Simulation summary

Calculations on SnMn2CuSe4 (space group I-42m) with PBE yield a magnetization M of 0.00 μB/atom.
With PBE+D3, we obtain for N2S6O4 (space group P1) a magnetization M of 0.00 μB/atom.
With r2SCAN, we obtain for BiNa2O3 (space group C2) a magnetization M of 0.00 μB/atom.
Calculations on Sc2BiGdO6 (space group Pmn21) with r2SCAN (remark: the magnetic order is undecided) yield a magnetization M of 0.70 μB/atom.
With r2SCAN+D4, we obtain for N2S3Cl (space group P-1) a magnetization M of 0.00 μB/atom.
With PBE0, we obtain for Lu3BO6 (space group P-62m) a magnetization M of 0.00 μB/atom.
Calculations on MnSn2 (space group I4/mcm) with PBE yield a magnetization M of 0.00 μB/atom.
Calculations on LuAcO3 (space group R-3c) with HSE06 yield a magnetization M of 0.00 μB/atom.
Calculations on InPd2Sc2 (space group Cmmm) with r2SCAN yield a magnetization M of 0.00 μB/atom.
In the lab, InMn3 (gamma-brass (D8_2) type, I-43m) shows a saturation moment per atom of 0.038 μB (77 K). Calculations on InMn3 (space group P63/mmc) with r2SCAN yield a magnetization M of 0.99 μB/atom.
With r2SCAN, we obtain for VSiB (space group Pmmm) a magnetization M of 0.00 μB/atom.
Calculations on Si2O3Br2 (space group Cmcm) with r2SCAN+rVV10 yield a magnetization M of 0.00 μB/atom.
Calculations on InGaS2 (space group R3m) with r2SCAN+rVV10 yield a magnetization M of 0.00 μB/atom.
Calculations on Ni3Ti-type Pd3Hf with r2SCAN yield a magnetization M of 0.00 μB/atom.
Calculations on CoKRb2F6 (space group P-1) with r2SCAN+U (remark: the magnetic order is undecided) yield a magnetization M of 0.00 μB/atom.
Calculations on YLi3Br6 (space group C2/c) with r2SCAN+rVV10 yield a magnetization M of 0.00 μB/atom.